Calculated properties

crystal & space group & method & mean atomic volume [Å3/atom] \\
\hline
ordered Mg$_{0.5}$Cd$_{0.5}$B$_2$ & Pmmm, orthorhombic & DFT-PBEsol & 10.2 \\
Sn$_8$Ru & P$\bar{6}$2m, hexagonal & DFT-r2SCAN & 25.5 \\